First-principles data

| crystal | space group | system | theory | remark | substitution energy E_sub [eV] |
|---|---|---|---|---|---|
| monoclinic Cd8S5Te3 | Cm, monoclinic | substitutional N impurity at the S site (site 5 of 5), 1 in 10 | r2SCAN | - | 3.80 |
| tetragonal Ca2Ag | I4/mmm, tetragonal | substitutional Mg impurity at the Ag site, 1 in 9 | HSE06 | - | 0.55 |
| cubic KTaO3 | - | substitutional Ga impurity at the Ta site, 1 in 8 | PBEsol | doubtful | 8.08 |
| cubic Hf4Co7Ge6 | Im-3m, cubic | substitutional vanadium impurity at the Co site (6-fold site), 1 in 14 | r²SCAN+rVV10 | - | 0.05 |
| cubic MgHg3S4 | P-43m, cubic | substitutional Au impurity at the Mg site, 1 in 4 | r2SCAN | - | 4.17 |
| Ru3Sn7 | Im-3m | Bi substituting for Sn (7-fold site), 1 in 28 | HSE06 | doubtful: it includes the strain energy of another functional's geometry | 0.27 |
| orthorhombic OsCl4 | Cmmm, orthorhombic | substitutional Sb impurity at the Os site, 1 in 6 | r²SCAN+D3(BJ) | - | -1.01 |
| orthorhombic WMoS3Se | Pmc21, orthorhombic | substitutional Br impurity at the S site (site 3 of 3), 1 in 12 | r²SCAN-L | doubtful: it includes the strain energy of another functional's geometry | 1.59 |